| Formula | Symmetry | Functional | Result |
|---|---|---|---|
| Rb2Si2S5 | C2/c, No. 15 | r2SCAN+rVV10 | per-axis rms displacement of Rb atoms from equilibrium at 0 K 0.058 angstrom; per-axis rms displacement of Si atoms from equilibrium at 0 K 0.053 angstrom; per-axis rms displacement of S atoms from equilibrium at 0 K 0.061 angstrom |
| NaTlAc2Te4 | P2/m, No. 10 | r2SCAN+rVV10 | per-axis rms displacement of Na atoms from equilibrium at 0 K 0.089 angstrom; per-axis rms displacement of Tl atoms from equilibrium at 0 K 0.044 angstrom; per-axis rms displacement of Ac atoms from equilibrium at 0 K 0.036 angstrom; per-axis rms displacement of Te atoms from equilibrium at 0 K 0.042 angstrom |
| Ba2N2I | C2/c, No. 15 | r2SCAN+rVV10 | per-axis rms displacement of Ba atoms from equilibrium at 0 K 0.040 angstrom; per-axis rms displacement of N atoms from equilibrium at 0 K 0.063 angstrom; per-axis rms displacement of I atoms from equilibrium at 0 K 0.044 angstrom |
| GaSiSe | R-3m | r2SCAN+rVV10 | per-axis rms displacement of Ga atoms from equilibrium at 0 K 0.044 angstrom; per-axis rms displacement of Si atoms from equilibrium at 0 K 0.049 angstrom; per-axis rms displacement of Se atoms from equilibrium at 0 K 0.043 angstrom |
| BaCrF5 | P2_12_12_1, No. 19 | r2SCAN+U | per-axis rms displacement of Ba atoms from equilibrium at 0 K 0.039 angstrom; per-axis rms displacement of Cr atoms from equilibrium at 0 K 0.040 angstrom; per-axis rms displacement of F atoms from equilibrium at 0 K 0.065 angstrom |
| laurionite-type Sr(OH)I | - | r2SCAN | per-axis rms displacement of Sr atoms from equilibrium at 0 K 0.049 angstrom; per-axis rms displacement of O atoms from equilibrium at 0 K 0.067 angstrom; per-axis rms displacement of H atoms from equilibrium at 0 K 0.160 angstrom; per-axis rms displacement of I atoms from equilibrium at 0 K 0.048 angstrom |
| Ba2InOsO6 | Fm-3m, No. 225 | r2SCAN | per-axis rms displacement of Ba atoms from equilibrium at 0 K 0.035 angstrom; per-axis rms displacement of In atoms from equilibrium at 0 K 0.030 angstrom; per-axis rms displacement of Os atoms from equilibrium at 0 K 0.024 angstrom; per-axis rms displacement of O atoms from equilibrium at 0 K 0.061 angstrom |
| double perovskite Cs2NaBiF6 | - | r2SCAN | per-axis rms displacement of Cs atoms from equilibrium at 0 K 0.047 angstrom; per-axis rms displacement of Na atoms from equilibrium at 0 K 0.064 angstrom; per-axis rms displacement of Bi atoms from equilibrium at 0 K 0.034 angstrom; per-axis rms displacement of F atoms from equilibrium at 0 K 0.081 angstrom |
| CaCu2Si2 | I4/mmm | r2SCAN | per-axis rms displacement of Ca atoms from equilibrium at 0 K 0.048 angstrom; per-axis rms displacement of Cu atoms from equilibrium at 0 K 0.045 angstrom; per-axis rms displacement of Si atoms from equilibrium at 0 K 0.049 angstrom |
| NdCu3Fe4O12 | Im-3 | r2SCAN+U | per-axis rms displacement of Nd atoms from equilibrium at 0 K 0.032 angstrom; per-axis rms displacement of Cu atoms from equilibrium at 0 K 0.036 angstrom; per-axis rms displacement of Fe atoms from equilibrium at 0 K 0.038 angstrom; per-axis rms displacement of O atoms from equilibrium at 0 K 0.053 angstrom |
| bixbyite-type Fe2O3 | - | r2SCAN+U | per-axis rms displacement of Fe atoms from equilibrium at 0 K 0.038 angstrom; per-axis rms displacement of O atoms from equilibrium at 0 K 0.053 angstrom |
| α-IrSn4 | - | r2SCAN | per-axis rms displacement of Ir atoms from equilibrium at 0 K 0.030 angstrom; per-axis rms displacement of Sn atoms from equilibrium at 0 K 0.038 angstrom |
| Ca7Mg2N6 | C2/m | r2SCAN | per-axis rms displacement of Ca atoms from equilibrium at 0 K 0.051 angstrom; per-axis rms displacement of Mg atoms from equilibrium at 0 K 0.052 angstrom; per-axis rms displacement of N atoms from equilibrium at 0 K 0.062 angstrom |
| NdOF | Pnma, No. 62 | r2SCAN | per-axis rms displacement of Nd atoms from equilibrium at 0 K 0.032 angstrom; per-axis rms displacement of O atoms from equilibrium at 0 K 0.054 angstrom; per-axis rms displacement of F atoms from equilibrium at 0 K 0.068 angstrom |
| MnIn4SnS8 | R3m, No. 160 | r2SCAN | per-axis rms displacement of Mn atoms from equilibrium at 0 K 0.051 angstrom; per-axis rms displacement of In atoms from equilibrium at 0 K 0.042 angstrom; per-axis rms displacement of Sn atoms from equilibrium at 0 K 0.041 angstrom; per-axis rms displacement of S atoms from equilibrium at 0 K 0.053 angstrom |
| Heusler LuPd2In | - | r2SCAN | per-axis rms displacement of Lu atoms from equilibrium at 0 K 0.034 angstrom; per-axis rms displacement of Pd atoms from equilibrium at 0 K 0.044 angstrom; per-axis rms displacement of In atoms from equilibrium at 0 K 0.038 angstrom |
| ZrTiMoO6 | Pc, No. 7 | r2SCAN+U | per-axis rms displacement of Zr atoms from equilibrium at 0 K 0.035 angstrom; per-axis rms displacement of Ti atoms from equilibrium at 0 K 0.040 angstrom; per-axis rms displacement of Mo atoms from equilibrium at 0 K 0.031 angstrom; per-axis rms displacement of O atoms from equilibrium at 0 K 0.055 angstrom |
| BaB4O7 | Pnma, No. 62 | r2SCAN | per-axis rms displacement of Ba atoms from equilibrium at 0 K 0.034 angstrom; per-axis rms displacement of B atoms from equilibrium at 0 K 0.049 angstrom; per-axis rms displacement of O atoms from equilibrium at 0 K 0.049 angstrom |
| ordered Mg0.5Cd0.25Zn0.25O | I-42m, No. 121 | r2SCAN | per-axis rms displacement of Mg atoms from equilibrium at 0 K 0.051 angstrom; per-axis rms displacement of Cd atoms from equilibrium at 0 K 0.040 angstrom; per-axis rms displacement of Zn atoms from equilibrium at 0 K 0.043 angstrom; per-axis rms displacement of O atoms from equilibrium at 0 K 0.055 angstrom |
| CrP3O9 | P2_1/c, No. 14 | r2SCAN+U | per-axis rms displacement of Cr atoms from equilibrium at 0 K 0.037 angstrom; per-axis rms displacement of P atoms from equilibrium at 0 K 0.041 angstrom; per-axis rms displacement of O atoms from equilibrium at 0 K 0.060 angstrom |
| Au3P11 | Cm | r2SCAN | per-axis rms displacement of Au atoms from equilibrium at 0 K 0.043 angstrom; per-axis rms displacement of P atoms from equilibrium at 0 K 0.048 angstrom |
| MnSb2O4 | P4_2/mbc, No. 135 | r2SCAN+U | per-axis rms displacement of Mn atoms from equilibrium at 0 K 0.045 angstrom; per-axis rms displacement of Sb atoms from equilibrium at 0 K 0.039 angstrom; per-axis rms displacement of O atoms from equilibrium at 0 K 0.063 angstrom |
| MoSi2-type Ti2Pd | I4/mmm, No. 139 | r2SCAN | per-axis rms displacement of Ti atoms from equilibrium at 0 K 0.042 angstrom; per-axis rms displacement of Pd atoms from equilibrium at 0 K 0.040 angstrom |
| CrThS3 | Pnma, No. 62 | r2SCAN | per-axis rms displacement of Cr atoms from equilibrium at 0 K 0.050 angstrom; per-axis rms displacement of Th atoms from equilibrium at 0 K 0.032 angstrom; per-axis rms displacement of S atoms from equilibrium at 0 K 0.051 angstrom |